Relaxed structures from a DFT study of these cases:
- a 2-atom Nb cluster on bare RuAl(110)
- a single Nb adatom on bare RuAl(110)
- a 3-atom Nb cluster on bare RuAl(110)
- a 4-atom Nb cluster on bare RuAl(110)
- a 5-atom Nb cluster on bare RuAl(110)
- a 6-atom Nb cluster on bare RuAl(110)

They can include metastable forms and reference structures, such as a clean host or a free molecule. Learned potentials proposed many of the starting structures, and made any amorphous part.

A slab (Al32NbRu32), relaxed in PBEsol with the first 32 atoms held:
65
Lattice="11.9071 0 0 -5.9535 8.4196 0 0 0 24.8" pbc="T T F"
Al 1.488 0 2
Al 4.465 0 2
Al 7.442 0 2
Al 10.419 0 2
Ru 0 2.105 2
Ru 2.977 2.105 2
Ru 5.954 2.105 2
Ru 8.93 2.105 2
Al -1.488 4.21 2
Al 1.488 4.21 2
Al 4.465 4.21 2
Al 7.442 4.21 2
Ru -2.977 6.315 2
Ru 0 6.315 2
Ru 2.977 6.315 2
Ru 5.954 6.315 2
Ru 0 0 4.105
Ru 2.977 0 4.105
Ru 5.954 0 4.105
Ru 8.93 0 4.105
Al -1.488 2.105 4.105
Al 1.488 2.105 4.105
Al 4.465 2.105 4.105
Al 7.442 2.105 4.105
Ru -2.977 4.21 4.105
Ru 0 4.21 4.105
Ru 2.977 4.21 4.105
Ru 5.954 4.21 4.105
Al -4.465 6.315 4.105
Al -1.488 6.315 4.105
Al 1.488 6.315 4.105
Al 4.465 6.315 4.105
Al 4.508 0 6.136
Al 10.376 0 6.137
Al 1.488 0 6.152
Al 7.442 0 6.21
Ru 0.006 2.102 6.229
Ru 2.971 2.101 6.229
Ru 5.955 2.11 6.183
Ru 8.929 2.11 6.183
Al -1.488 4.21 6.186
Al 1.489 4.22 6.179
Al 4.465 4.21 6.185
Al 7.442 4.2 6.179
Ru -2.982 6.318 6.229
Ru 0.002 6.31 6.183
Ru 2.976 6.31 6.183
Ru 5.959 6.319 6.229
Ru 2.991 0 8.275
Ru 5.907 0 8.276
Ru 8.977 0 8.275
Ru 11.893 0 8.275
Al -1.485 2.128 8.323
Al 4.461 2.128 8.323
Al 7.442 2.054 8.307
Al 1.489 2.212 8.327
Ru 5.957 4.158 8.262
Ru 8.927 4.159 8.263
Ru 0.004 4.261 8.263
Ru 2.973 4.261 8.262
Al 7.442 6.208 8.328
Al -1.492 6.292 8.324
Al 4.469 6.292 8.323
Al 1.488 6.366 8.308
Nb 1.489 0 10.003

A slab (Al32NbRu32, net moment 1.9 μB), relaxed in r2SCAN+rVV10 with the first 32 atoms held:
65
Lattice="11.9071 0 0 -5.9535 8.4196 0 0 0 24.8" pbc="T T F"
Al 1.488 0 2
Al 4.465 0 2
Al 7.442 0 2
Al 10.419 0 2
Ru 0 2.105 2
Ru 2.977 2.105 2
Ru 5.954 2.105 2
Ru 8.93 2.105 2
Al -1.488 4.21 2
Al 1.488 4.21 2
Al 4.465 4.21 2
Al 7.442 4.21 2
Ru -2.977 6.315 2
Ru 0 6.315 2
Ru 2.977 6.315 2
Ru 5.954 6.315 2
Ru 0 0 4.105
Ru 2.977 0 4.105
Ru 5.954 0 4.105
Ru 8.93 0 4.105
Al -1.488 2.105 4.105
Al 1.488 2.105 4.105
Al 4.465 2.105 4.105
Al 7.442 2.105 4.105
Ru -2.977 4.21 4.105
Ru 0 4.21 4.105
Ru 2.977 4.21 4.105
Ru 5.954 4.21 4.105
Al -4.465 6.315 4.105
Al -1.488 6.315 4.105
Al 1.488 6.315 4.105
Al 4.465 6.315 4.105
Al 4.513 0 6.139
Al 10.371 0 6.139
Al 1.488 0 6.151
Al 7.442 0 6.219
Ru 0.006 2.103 6.231
Ru 2.97 2.103 6.23
Ru 5.954 2.111 6.186
Ru 8.93 2.111 6.186
Al -1.488 4.21 6.194
Al 1.488 4.223 6.186
Al 4.465 4.21 6.194
Al 7.442 4.197 6.186
Ru -2.983 6.317 6.231
Ru 0 6.309 6.186
Ru 2.976 6.309 6.186
Ru 5.96 6.317 6.23
Ru 2.988 0 8.292
Ru 5.905 0 8.305
Ru 8.979 0 8.304
Ru 11.896 0 8.292
Al -1.487 2.128 8.302
Al 4.463 2.128 8.302
Al 7.442 2.05 8.286
Al 1.488 2.208 8.31
Ru 5.959 4.157 8.294
Ru 8.925 4.158 8.294
Ru 0.005 4.262 8.293
Ru 2.972 4.262 8.293
Al 7.442 6.211 8.31
Al -1.49 6.292 8.302
Al 4.467 6.291 8.302
Al 1.488 6.369 8.286
Nb 1.489 0 10.018

A slab (Al32NbRu32), relaxed in RPBE with the first 32 atoms held:
65
Lattice="11.9071 0 0 -5.9535 8.4196 0 0 0 24.8" pbc="T T F"
Al 1.488 0 2
Al 4.465 0 2
Al 7.442 0 2
Al 10.419 0 2
Ru 0 2.105 2
Ru 2.977 2.105 2
Ru 5.954 2.105 2
Ru 8.93 2.105 2
Al -1.488 4.21 2
Al 1.488 4.21 2
Al 4.465 4.21 2
Al 7.442 4.21 2
Ru -2.977 6.315 2
Ru 0 6.315 2
Ru 2.977 6.315 2
Ru 5.954 6.315 2
Ru 0 0 4.105
Ru 2.977 0 4.105
Ru 5.954 0 4.105
Ru 8.93 0 4.105
Al -1.488 2.105 4.105
Al 1.488 2.105 4.105
Al 4.465 2.105 4.105
Al 7.442 2.105 4.105
Ru -2.977 4.21 4.105
Ru 0 4.21 4.105
Ru 2.977 4.21 4.105
Ru 5.954 4.21 4.105
Al -4.465 6.315 4.105
Al -1.488 6.315 4.105
Al 1.488 6.315 4.105
Al 4.465 6.315 4.105
Al 1.488 0 6.216
Al 4.506 0 6.192
Al 10.378 0 6.192
Ru 5.954 2.111 6.234
Ru 8.93 2.111 6.234
Al -1.488 4.21 6.245
Al 1.488 4.219 6.237
Al 4.465 4.21 6.245
Al 7.442 4.201 6.237
Ru 0.001 6.309 6.234
Ru 2.976 6.309 6.234
Al 7.442 0 6.269
Ru 0.006 2.1 6.28
Ru 2.971 2.1 6.28
Ru -2.982 6.32 6.28
Ru 5.959 6.32 6.28
Ru 2.996 0 8.412
Ru 5.909 0 8.395
Ru 8.975 0 8.395
Ru 11.888 0 8.412
Al -1.486 2.13 8.424
Al 4.463 2.13 8.424
Al 7.442 2.056 8.403
Al 1.488 2.194 8.428
Ru 5.961 4.163 8.383
Ru 8.923 4.163 8.384
Ru 0.007 4.256 8.384
Ru 2.97 4.256 8.383
Al 7.442 6.226 8.428
Al -1.491 6.29 8.424
Al 4.467 6.29 8.424
Al 1.488 6.364 8.403
Nb 1.489 0 10.177

A slab (Al32Nb2Ru32), relaxed in PBEsol with the first 32 atoms held:
66
Lattice="11.9071 0 0 -5.9535 8.4196 0 0 0 24.8" pbc="T T F"
Al 1.488 0 2
Al 4.465 0 2
Al 7.442 0 2
Al 10.419 0 2
Ru 0 2.105 2
Ru 2.977 2.105 2
Ru 5.954 2.105 2
Ru 8.93 2.105 2
Al -1.488 4.21 2
Al 1.488 4.21 2
Al 4.465 4.21 2
Al 7.442 4.21 2
Ru -2.977 6.315 2
Ru 0 6.315 2
Ru 2.977 6.315 2
Ru 5.954 6.315 2
Ru 0 0 4.105
Ru 2.977 0 4.105
Ru 5.954 0 4.105
Ru 8.93 0 4.105
Al -1.488 2.105 4.105
Al 1.488 2.105 4.105
Al 4.465 2.105 4.105
Al 7.442 2.105 4.105
Ru -2.977 4.21 4.105
Ru 0 4.21 4.105
Ru 2.977 4.21 4.105
Ru 5.954 4.21 4.105
Al -4.465 6.315 4.105
Al -1.488 6.315 4.105
Al 1.488 6.315 4.105
Al 4.465 6.315 4.105
Al -1.474 4.21 6.104
Al 1.547 4.21 6.138
Al 4.407 4.21 6.139
Al 7.427 4.21 6.104
Al 1.49 0.004 6.181
Al 4.464 0.004 6.18
Ru -0.001 2.113 6.241
Ru 2.977 2.093 6.176
Ru 5.955 2.113 6.242
Ru -0.001 6.306 6.242
Ru 2.977 6.327 6.176
Ru 5.955 6.307 6.242
Al 1.49 8.416 6.181
Al 4.464 8.416 6.18
Ru 8.93 2.126 6.265
Ru -2.977 6.294 6.265
Ru 0.014 4.21 8.24
Ru 5.94 4.21 8.24
Ru 0 0 8.264
Ru 5.953 0 8.263
Ru 2.977 0.069 8.267
Al 1.505 2.112 8.334
Al 4.448 2.112 8.334
Ru -2.977 4.21 8.301
Ru 2.976 4.21 8.285
Al 1.505 6.308 8.334
Al 4.448 6.307 8.334
Ru 2.977 8.351 8.267
Al 7.448 1.987 8.355
Al 10.414 1.987 8.354
Al -4.46 6.433 8.355
Al -1.494 6.433 8.355
Nb -1.334 4.209 10.041
Nb 7.288 4.21 10.041

A slab (Al32Nb2Ru32, net moment 1.5 μB), relaxed in r2SCAN+rVV10 with the first 32 atoms held:
66
Lattice="11.9071 0 0 -5.9535 8.4196 0 0 0 24.8" pbc="T T F"
Al 1.488 0 2
Al 4.465 0 2
Al 7.442 0 2
Al 10.419 0 2
Ru 0 2.105 2
Ru 2.977 2.105 2
Ru 5.954 2.105 2
Ru 8.93 2.105 2
Al -1.488 4.21 2
Al 1.488 4.21 2
Al 4.465 4.21 2
Al 7.442 4.21 2
Ru -2.977 6.315 2
Ru 0 6.315 2
Ru 2.977 6.315 2
Ru 5.954 6.315 2
Ru 0 0 4.105
Ru 2.977 0 4.105
Ru 5.954 0 4.105
Ru 8.93 0 4.105
Al -1.488 2.105 4.105
Al 1.488 2.105 4.105
Al 4.465 2.105 4.105
Al 7.442 2.105 4.105
Ru -2.977 4.21 4.105
Ru 0 4.21 4.105
Ru 2.977 4.21 4.105
Ru 5.954 4.21 4.105
Al -4.465 6.315 4.105
Al -1.488 6.315 4.105
Al 1.488 6.315 4.105
Al 4.465 6.315 4.105
Al -1.487 4.21 6.113
Al 1.551 4.21 6.137
Al 4.402 4.21 6.138
Al 7.44 4.21 6.113
Al 1.488 0.009 6.191
Al 4.465 0.009 6.191
Ru -0.004 2.113 6.242
Ru 2.977 2.092 6.179
Ru 5.958 2.114 6.242
Ru -0.004 6.306 6.242
Ru 2.977 6.328 6.179
Ru 5.958 6.306 6.242
Al 1.488 8.411 6.192
Al 4.465 8.411 6.191
Ru 8.93 2.117 6.253
Ru -2.977 6.303 6.253
Ru 0 0 8.299
Ru 5.953 0.001 8.299
Ru 2.977 0.066 8.296
Al 7.453 1.997 8.333
Al 10.408 1.997 8.332
Al 1.506 2.11 8.314
Al 4.446 2.112 8.314
Ru 0.015 4.21 8.254
Ru 2.975 4.21 8.303
Ru 5.939 4.21 8.255
Al 1.506 6.31 8.314
Al 4.447 6.308 8.314
Al -4.454 6.423 8.333
Al -1.499 6.422 8.332
Ru 2.977 8.354 8.296
Ru -2.977 4.21 8.366
Nb -1.282 4.21 10.079
Nb 7.237 4.21 10.08

A slab (Al32Nb2Ru32), relaxed in RPBE with the first 32 atoms held:
66
Lattice="11.9071 0 0 -5.9535 8.4196 0 0 0 24.8" pbc="T T F"
Al 1.488 0 2
Al 4.465 0 2
Al 7.442 0 2
Al 10.419 0 2
Ru 0 2.105 2
Ru 2.977 2.105 2
Ru 5.954 2.105 2
Ru 8.93 2.105 2
Al -1.488 4.21 2
Al 1.488 4.21 2
Al 4.465 4.21 2
Al 7.442 4.21 2
Ru -2.977 6.315 2
Ru 0 6.315 2
Ru 2.977 6.315 2
Ru 5.954 6.315 2
Ru 0 0 4.105
Ru 2.977 0 4.105
Ru 5.954 0 4.105
Ru 8.93 0 4.105
Al -1.488 2.105 4.105
Al 1.488 2.105 4.105
Al 4.465 2.105 4.105
Al 7.442 2.105 4.105
Ru -2.977 4.21 4.105
Ru 0 4.21 4.105
Ru 2.977 4.21 4.105
Ru 5.954 4.21 4.105
Al -4.465 6.315 4.105
Al -1.488 6.315 4.105
Al 1.488 6.315 4.105
Al 4.465 6.315 4.105
Al 1.489 0.004 6.24
Al 4.465 0.004 6.24
Ru 2.977 2.092 6.229
Al -1.479 4.21 6.164
Al 1.543 4.21 6.188
Al 4.411 4.21 6.188
Al 7.433 4.21 6.164
Ru 2.977 6.328 6.229
Al 1.489 8.416 6.24
Al 4.464 8.416 6.24
Ru -0.002 2.114 6.293
Ru 5.956 2.114 6.293
Ru 8.93 2.123 6.314
Ru -2.977 6.297 6.314
Ru -0.002 6.306 6.293
Ru 5.956 6.306 6.293
Ru 0 0 8.384
Ru 5.953 0 8.385
Ru 2.977 0.062 8.386
Al 1.504 2.109 8.436
Al 4.449 2.109 8.436
Ru 0.018 4.21 8.367
Ru 2.977 4.21 8.394
Ru 5.936 4.21 8.367
Al 1.504 6.311 8.436
Al 4.449 6.311 8.436
Ru 2.977 8.358 8.386
Al 7.448 2.001 8.458
Al 10.413 2.002 8.458
Ru -2.977 4.21 8.458
Al -4.459 6.418 8.458
Al -1.494 6.418 8.458
Nb -1.301 4.21 10.218
Nb 7.254 4.21 10.218

A slab (Al32Nb3Ru32), relaxed in PBEsol with the first 32 atoms held:
67
Lattice="11.9071 0 0 -5.9535 8.4196 0 0 0 24.8" pbc="T T F"
Al 1.488 0 2
Al 4.465 0 2
Al 7.442 0 2
Al 10.419 0 2
Ru 0 2.105 2
Ru 2.977 2.105 2
Ru 5.954 2.105 2
Ru 8.93 2.105 2
Al -1.488 4.21 2
Al 1.488 4.21 2
Al 4.465 4.21 2
Al 7.442 4.21 2
Ru -2.977 6.315 2
Ru 0 6.315 2
Ru 2.977 6.315 2
Ru 5.954 6.315 2
Ru 0 0 4.105
Ru 2.977 0 4.105
Ru 5.954 0 4.105
Ru 8.93 0 4.105
Al -1.488 2.105 4.105
Al 1.488 2.105 4.105
Al 4.465 2.105 4.105
Al 7.442 2.105 4.105
Ru -2.977 4.21 4.105
Ru 0 4.21 4.105
Ru 2.977 4.21 4.105
Ru 5.954 4.21 4.105
Al -4.465 6.315 4.105
Al -1.488 6.315 4.105
Al 1.488 6.315 4.105
Al 4.465 6.315 4.105
Al 1.455 0.001 6.142
Al 4.499 0.001 6.142
Ru -0.036 2.104 6.171
Ru 2.977 2.088 6.227
Ru 5.99 2.104 6.171
Ru 8.931 2.106 6.179
Al -1.502 4.214 6.192
Al 1.486 4.208 6.195
Al 4.468 4.208 6.194
Al 7.456 4.214 6.193
Ru -2.977 6.34 6.231
Ru 0.002 6.304 6.227
Ru 2.976 6.311 6.201
Ru 5.952 6.305 6.226
Al 1.516 8.409 6.18
Al 4.437 8.409 6.18
Al 1.332 2.163 8.183
Al 4.621 2.162 8.184
Ru 2.977 0.034 8.297
Al 7.455 2.085 8.311
Al 10.405 2.083 8.31
Ru -0.032 4.246 8.285
Ru 5.984 4.246 8.284
Ru 8.932 4.162 8.286
Al -1.516 6.27 8.324
Al 1.518 6.29 8.349
Al 4.435 6.292 8.348
Al 7.47 6.269 8.324
Ru 0.003 8.395 8.335
Ru 2.976 8.412 8.292
Ru 5.952 8.393 8.335
Ru 2.978 4.121 8.396
Nb 1.439 0.328 10.182
Nb 4.514 0.326 10.181
Nb 2.975 2.552 10.229

A slab (Al32Nb3Ru32), relaxed in PBEsol with the first 32 atoms held:
67
Lattice="11.9071 0 0 -5.9535 8.4196 0 0 0 24.8" pbc="T T F"
Al 1.488 0 2
Al 4.465 0 2
Al 7.442 0 2
Al 10.419 0 2
Ru 0 2.105 2
Ru 2.977 2.105 2
Ru 5.954 2.105 2
Ru 8.93 2.105 2
Al -1.488 4.21 2
Al 1.488 4.21 2
Al 4.465 4.21 2
Al 7.442 4.21 2
Ru -2.977 6.315 2
Ru 0 6.315 2
Ru 2.977 6.315 2
Ru 5.954 6.315 2
Ru 0 0 4.105
Ru 2.977 0 4.105
Ru 5.954 0 4.105
Ru 8.93 0 4.105
Al -1.488 2.105 4.105
Al 1.488 2.105 4.105
Al 4.465 2.105 4.105
Al 7.442 2.105 4.105
Ru -2.977 4.21 4.105
Ru 0 4.21 4.105
Ru 2.977 4.21 4.105
Ru 5.954 4.21 4.105
Al -4.465 6.315 4.105
Al -1.488 6.315 4.105
Al 1.488 6.315 4.105
Al 4.465 6.315 4.105
Ru 2.949 6.315 6.142
Al 1.479 0.009 6.196
Al 4.492 0.015 6.158
Al 10.407 0.011 6.194
Ru 0.003 2.095 6.209
Ru 2.967 2.105 6.216
Ru 5.957 2.115 6.209
Ru 8.92 2.104 6.216
Al -1.461 4.195 6.157
Al 1.483 4.21 6.202
Al 4.453 4.198 6.194
Al 7.432 4.201 6.196
Ru -2.942 6.315 6.199
Ru -0.006 6.314 6.187
Ru 5.949 6.314 6.185
Al 1.483 8.419 6.201
Al -4.416 6.316 8.123
Al 4.373 6.316 8.153
Ru 3.019 0.024 8.322
Al 1.471 2.144 8.321
Al 4.484 2.141 8.324
Al 7.426 2.069 8.32
Al 10.436 2.068 8.324
Ru -2.933 4.188 8.321
Ru -0.023 4.23 8.269
Ru 2.97 4.225 8.289
Al 1.477 6.313 8.306
Ru -0.02 8.4 8.269
Ru 2.967 8.405 8.289
Ru 5.969 4.232 8.445
Al -1.495 6.317 8.358
Ru -5.939 8.4 8.444
Nb 7.635 4.62 10.217
Nb -4.274 8.009 10.218
Nb 5.813 6.316 10.346

A slab (Al32Nb3Ru32, net moment 3.2 μB), relaxed in r2SCAN+rVV10 with the first 32 atoms held:
67
Lattice="11.9071 0 0 -5.9535 8.4196 0 0 0 24.8" pbc="T T F"
Al 1.488 0 2
Al 4.465 0 2
Al 7.442 0 2
Al 10.419 0 2
Ru 0 2.105 2
Ru 2.977 2.105 2
Ru 5.954 2.105 2
Ru 8.93 2.105 2
Al -1.488 4.21 2
Al 1.488 4.21 2
Al 4.465 4.21 2
Al 7.442 4.21 2
Ru -2.977 6.315 2
Ru 0 6.315 2
Ru 2.977 6.315 2
Ru 5.954 6.315 2
Ru 0 0 4.105
Ru 2.977 0 4.105
Ru 5.954 0 4.105
Ru 8.93 0 4.105
Al -1.488 2.105 4.105
Al 1.488 2.105 4.105
Al 4.465 2.105 4.105
Al 7.442 2.105 4.105
Ru -2.977 4.21 4.105
Ru 0 4.21 4.105
Ru 2.977 4.21 4.105
Ru 5.954 4.21 4.105
Al -4.465 6.315 4.105
Al -1.488 6.315 4.105
Al 1.488 6.315 4.105
Al 4.465 6.315 4.105
Ru 2.952 6.315 6.147
Al 1.478 0.008 6.198
Al 4.496 0.013 6.162
Al 10.402 0.013 6.198
Ru 0.003 2.097 6.21
Ru 2.965 2.105 6.216
Ru 5.956 2.113 6.21
Ru 8.919 2.105 6.216
Al -1.458 4.197 6.162
Al 1.484 4.213 6.213
Al 4.449 4.197 6.198
Al 7.431 4.202 6.198
Ru -2.947 6.315 6.207
Ru -0.006 6.315 6.191
Ru 5.95 6.315 6.19
Al 1.484 8.416 6.213
Al -4.42 6.315 8.13
Al 4.382 6.315 8.143
Ru 3.016 0.02 8.341
Al 1.473 2.146 8.301
Al 4.481 2.141 8.304
Al 7.427 2.064 8.3
Al 10.434 2.068 8.304
Ru -2.938 4.19 8.341
Ru -0.022 4.229 8.296
Ru 2.974 4.232 8.317
Al -1.492 6.315 8.336
Al 1.478 6.314 8.288
Ru -0.021 8.4 8.296
Ru 2.973 8.398 8.317
Ru 5.97 4.222 8.462
Ru -5.937 8.407 8.462
Nb 7.636 4.604 10.239
Nb -4.271 8.026 10.239
Nb 5.803 6.317 10.361

A slab (Al32Nb3Ru32), relaxed in RPBE with the first 32 atoms held:
67
Lattice="11.9071 0 0 -5.9535 8.4196 0 0 0 24.8" pbc="T T F"
Al 1.488 0 2
Al 4.465 0 2
Al 7.442 0 2
Al 10.419 0 2
Ru 0 2.105 2
Ru 2.977 2.105 2
Ru 5.954 2.105 2
Ru 8.93 2.105 2
Al -1.488 4.21 2
Al 1.488 4.21 2
Al 4.465 4.21 2
Al 7.442 4.21 2
Ru -2.977 6.315 2
Ru 0 6.315 2
Ru 2.977 6.315 2
Ru 5.954 6.315 2
Ru 0 0 4.105
Ru 2.977 0 4.105
Ru 5.954 0 4.105
Ru 8.93 0 4.105
Al -1.488 2.105 4.105
Al 1.488 2.105 4.105
Al 4.465 2.105 4.105
Al 7.442 2.105 4.105
Ru -2.977 4.21 4.105
Ru 0 4.21 4.105
Ru 2.977 4.21 4.105
Ru 5.954 4.21 4.105
Al -4.465 6.315 4.105
Al -1.488 6.315 4.105
Al 1.488 6.315 4.105
Al 4.465 6.315 4.105
Al 4.491 0.013 6.215
Al -1.463 4.197 6.215
Ru -0.006 6.315 6.24
Ru 2.952 6.315 6.196
Ru 5.951 6.315 6.24
Al 1.481 0.006 6.26
Al 7.437 0 6.26
Al 10.405 0.01 6.252
Ru 0.003 2.091 6.26
Ru 2.967 2.103 6.264
Ru 5.957 2.119 6.26
Ru 8.921 2.107 6.264
Al 1.483 4.21 6.26
Al 4.451 4.2 6.251
Al 7.435 4.204 6.26
Ru -2.95 6.315 6.261
Al -4.428 6.315 8.245
Al 4.387 6.315 8.248
Al 1.477 2.135 8.412
Al 4.48 2.136 8.418
Al 7.431 2.075 8.412
Al 10.433 2.074 8.418
Ru -0.018 4.225 8.386
Ru 2.97 4.224 8.408
Al 1.477 6.314 8.404
Ru -0.017 8.404 8.386
Ru 2.97 8.405 8.409
Ru 3.02 0.018 8.451
Ru -2.933 4.192 8.451
Al -1.487 6.315 8.462
Ru 5.964 4.222 8.582
Ru -5.943 8.408 8.582
Nb 7.631 4.609 10.396
Nb -4.276 8.02 10.396
Nb 5.781 6.316 10.523

A slab (Al32Nb4Ru32), relaxed in PBEsol with the first 32 atoms held:
68
Lattice="11.9071 0 0 -5.9535 8.4196 0 0 0 24.8" pbc="T T F"
Al 1.488 0 2
Al 4.465 0 2
Al 7.442 0 2
Al 10.419 0 2
Ru 0 2.105 2
Ru 2.977 2.105 2
Ru 5.954 2.105 2
Ru 8.93 2.105 2
Al -1.488 4.21 2
Al 1.488 4.21 2
Al 4.465 4.21 2
Al 7.442 4.21 2
Ru -2.977 6.315 2
Ru 0 6.315 2
Ru 2.977 6.315 2
Ru 5.954 6.315 2
Ru 0 0 4.105
Ru 2.977 0 4.105
Ru 5.954 0 4.105
Ru 8.93 0 4.105
Al -1.488 2.105 4.105
Al 1.488 2.105 4.105
Al 4.465 2.105 4.105
Al 7.442 2.105 4.105
Ru -2.977 4.21 4.105
Ru 0 4.21 4.105
Ru 2.977 4.21 4.105
Ru 5.954 4.21 4.105
Al -4.465 6.315 4.105
Al -1.488 6.315 4.105
Al 1.488 6.315 4.105
Al 4.465 6.315 4.105
Al -1.534 4.21 6.148
Al 1.53 8.414 6.144
Al 4.453 0.001 6.195
Al 10.411 0.001 6.21
Ru -0.016 2.107 6.188
Ru 2.959 2.115 6.205
Ru 5.984 2.112 6.202
Ru 8.926 2.106 6.181
Al 1.478 4.214 6.156
Al 4.488 4.218 6.152
Al 7.468 4.226 6.195
Ru -2.972 6.327 6.204
Ru -0.003 6.317 6.246
Ru 2.982 6.287 6.226
Ru 5.953 6.325 6.216
Al -4.469 8.408 6.188
Al 4.494 2.095 8.131
Al 1.396 2.054 8.227
Ru 6.027 0.018 8.302
Ru 8.891 0.054 8.276
Al 10.408 2.061 8.317
Ru -2.932 4.191 8.289
Ru -0.054 4.209 8.289
Ru 5.93 4.248 8.35
Al -4.419 6.296 8.333
Al -1.501 6.325 8.341
Al 1.512 6.363 8.307
Al 4.439 6.392 8.32
Ru -5.928 8.384 8.295
Ru 2.983 0.006 8.438
Al 7.438 2.171 8.356
Ru 2.984 4.206 8.388
Nb 4.746 0.378 10.2
Nb 1.353 4.189 10.155
Nb 4.622 3.755 10.274
Nb 2.86 1.935 10.471

A slab (Al32Nb4Ru32), relaxed in PBEsol with the first 32 atoms held:
68
Lattice="11.9071 0 0 -5.9535 8.4196 0 0 0 24.8" pbc="T T F"
Al 1.488 0 2
Al 4.465 0 2
Al 7.442 0 2
Al 10.419 0 2
Ru 0 2.105 2
Ru 2.977 2.105 2
Ru 5.954 2.105 2
Ru 8.93 2.105 2
Al -1.488 4.21 2
Al 1.488 4.21 2
Al 4.465 4.21 2
Al 7.442 4.21 2
Ru -2.977 6.315 2
Ru 0 6.315 2
Ru 2.977 6.315 2
Ru 5.954 6.315 2
Ru 0 0 4.105
Ru 2.977 0 4.105
Ru 5.954 0 4.105
Ru 8.93 0 4.105
Al -1.488 2.105 4.105
Al 1.488 2.105 4.105
Al 4.465 2.105 4.105
Al 7.442 2.105 4.105
Ru -2.977 4.21 4.105
Ru 0 4.21 4.105
Ru 2.977 4.21 4.105
Ru 5.954 4.21 4.105
Al -4.465 6.315 4.105
Al -1.488 6.315 4.105
Al 1.488 6.315 4.105
Al 4.465 6.315 4.105
Al 1.522 0.002 6.157
Al 10.385 0.001 6.157
Ru 0 2.09 6.221
Ru 3.007 2.112 6.172
Ru 5.954 2.108 6.187
Ru 8.9 2.112 6.173
Al -1.497 4.213 6.184
Al 1.497 4.213 6.184
Al 4.477 4.22 6.192
Al 7.431 4.22 6.191
Ru -2.974 6.31 6.215
Ru 0 6.313 6.208
Ru 2.974 6.31 6.215
Ru 5.954 6.342 6.234
Al -1.469 8.414 6.174
Al 1.47 8.414 6.174
Al 1.609 2.15 8.194
Al 10.298 2.151 8.196
Ru 0 0.025 8.31
Ru 5.954 0.005 8.268
Al 4.47 2.092 8.32
Al 7.437 2.092 8.32
Ru -2.991 4.237 8.286
Ru 0 4.181 8.329
Ru 2.99 4.236 8.286
Ru 5.954 4.173 8.275
Al -1.469 6.312 8.348
Al 1.469 6.312 8.348
Al 4.473 6.287 8.322
Al 7.434 6.288 8.323
Ru -2.957 8.397 8.313
Ru 2.958 8.396 8.313
Nb 1.512 0.362 10.276
Nb 10.397 0.36 10.275
Nb 0.001 2.705 10.29
Nb 0 0.916 12.137

A slab (Al32Nb4Ru32, net moment 3.2 μB), relaxed in r2SCAN+rVV10 with the first 32 atoms held:
68
Lattice="11.9071 0 0 -5.9535 8.4196 0 0 0 24.8" pbc="T T F"
Al 1.488 0 2
Al 4.465 0 2
Al 7.442 0 2
Al 10.419 0 2
Ru 0 2.105 2
Ru 2.977 2.105 2
Ru 5.954 2.105 2
Ru 8.93 2.105 2
Al -1.488 4.21 2
Al 1.488 4.21 2
Al 4.465 4.21 2
Al 7.442 4.21 2
Ru -2.977 6.315 2
Ru 0 6.315 2
Ru 2.977 6.315 2
Ru 5.954 6.315 2
Ru 0 0 4.105
Ru 2.977 0 4.105
Ru 5.954 0 4.105
Ru 8.93 0 4.105
Al -1.488 2.105 4.105
Al 1.488 2.105 4.105
Al 4.465 2.105 4.105
Al 7.442 2.105 4.105
Ru -2.977 4.21 4.105
Ru 0 4.21 4.105
Ru 2.977 4.21 4.105
Ru 5.954 4.21 4.105
Al -4.465 6.315 4.105
Al -1.488 6.315 4.105
Al 1.488 6.315 4.105
Al 4.465 6.315 4.105
Al 1.534 8.418 6.149
Al 4.453 0.002 6.197
Al 10.411 0.003 6.219
Ru -0.011 2.106 6.196
Ru 2.959 2.114 6.212
Ru 5.978 2.112 6.209
Ru 8.926 2.106 6.186
Al -1.54 4.206 6.151
Al 1.481 4.215 6.156
Al 4.486 4.218 6.154
Al 7.471 4.225 6.197
Ru -2.97 6.327 6.206
Ru -0.003 6.317 6.244
Ru 2.983 6.291 6.225
Ru 5.952 6.325 6.218
Al -4.472 8.405 6.192
Al 4.489 2.094 8.137
Al 1.407 2.056 8.228
Ru 6.025 0.017 8.321
Ru 8.894 0.053 8.303
Al 10.409 2.06 8.299
Al 7.439 2.171 8.334
Ru -2.934 4.189 8.316
Ru -0.05 4.205 8.303
Al -4.42 6.295 8.315
Al -1.5 6.321 8.323
Al 1.513 6.365 8.283
Al 4.44 6.395 8.301
Ru -5.925 8.388 8.32
Ru 2.983 4.214 8.413
Ru 5.927 4.247 8.367
Ru 2.986 0.001 8.458
Nb 4.754 0.371 10.222
Nb 1.342 4.213 10.175
Nb 4.631 3.76 10.3
Nb 2.861 1.925 10.501
